diffusion of the interstitial C along the Σ7 (321)[-111] symmetric tilt grain boundary in CsCl-type RuAl | PBEsol (remark: not checked against measurements) | segregation energy referenced to the identical defect in bulk RuAl (negative values favor segregation) -1.22 eV